1. CaNi4Sb2 [P42/mnm], (100) surface plane, 3.8 Å thick layer: LDA work function 4.6 eV
2. Cd3Zn3SSe5 [P3m1], neutral Se vacancy (V_Se) (site 3 of 5), 36 atoms per supercell, pure elements as reference: HSE06 (remark: doubtful: it includes the strain energy of another functional's geometry) defect formation energy 2.5 eV
3. HfNbZn2 [P4/mmm]: r²SCAN+D3(BJ)-ATM+SOC density of states within about 0.4 eV of the Fermi level 0.563 states/eV per atom
4. InAsS4 [I-4], Ga substituting for In, 1 in 5: HSE06 calculated widest gap near the Fermi level 3.052 eV, calculated gap between filled and empty levels 3.052 eV
5. CaYPd6 [P-6m2], neutral Pd vacancy (V_Pd) (site 2 of 2), 24-atom supercell: HISS density of states within about 0.4 eV of the Fermi level 0.242 states/eV per atom
6. Pb4Cd2Se5Te [P-3m1], neutral Pb-on-Se antisite (site 1 of 3), 36-atom cell, from the pure elements: r²SCAN+rVV10 defect formation energy 2.7 eV
7. Tl2HgSnTe4 [I-42m], (100) surface plane, 4.2 Å thick layer: HISS+SOC electron affinity 4.6 eV
8. LaFAt2 [R3m], 2D sheet, 4 layers thick: LDA calculated smallest direct gap 1.976 eV